DFT results

| compound | space group | theory | formation energy from the elements [eV/atom] |
|---|---|---|---|
| CaSnSiO5 | C2/c | r²SCAN | -2.8 |
| fcc Pb | - | r²SCAN | 0.0 |
| Ru$_4$SiP | Pmc2$_1$ | r²SCAN | -0.4 |
| Cs$_2$W$_3$P$_3$ | P-6m2 | GGA-PBE | -0.3 |